Calculated properties

| compound | case | theory | remark | frozen-atom removal energy (to take neutral HfBr far away with every atom frozen) [eV] |
|---|---|---|---|---|
| hydroxylated monoclinic HfO2(001), with 7.6 bridging OH per nm², then modified (OH replaced by Br: 5.7 per nm²) | recoil ejection of HfBr from the surface, outward-normal kick to the whole HfBr group incl. shared ligands, 4 Hf-O, 1 Hf-Br and 1 Br-Hf bonds to the surface, Hf 2.67 Å below the highest atom, 1.06 nm² cell, 0 K | HSE06 on r2SCAN geometries | not checked against measurements | 18.77 |